* La2AuZnSi2 [P-6m2]: SevenNet-0 (machine-learned potential) lowest optical phonon frequency at Γ (imaginary shown as negative) 57.07 cm^-1
* RaMg2TeS2 [Immm], on the lattice of RaMg2SeS2: DFT (r2SCAN) mean nearest-neighbour distance 2.654 Å, avg. NN distance at the Te site (2 neighbors) 2.727 Å
* MgHgZn2Te4 [P3m1], -3% biaxial strain in the (0001) plane: PBE0 lowest optical phonon frequency at Γ (imaginary shown as negative) 25.24 cm^-1
* Pd2B [Pnnm], +1% uniaxial strain along [001]: MN15-L density of electronic states g(E) within roughly 0.2 eV on either side of the Fermi level 0.256 states/eV per atom